- Ag3CuAu2In2 (space group Pmm2): PW91 (remark: doubtful: it includes the strain energy of another functional's geometry) energy of mixing from Ag3Cu3In2 and Ag3Au3In2 in the Pmm2 structure -14.93 meV/atom
- orthorhombic In<sub>2</sub>AuCu<sub>2</sub>Ag<sub>3</sub> (space group Pmm2): r2SCAN+rVV10 (remark: doubtful: it includes the strain energy of another functional's geometry) energy of mixing from Ag3Cu3In2 and Ag3Au3In2 in the Pmm2 structure -11.67 meV/atom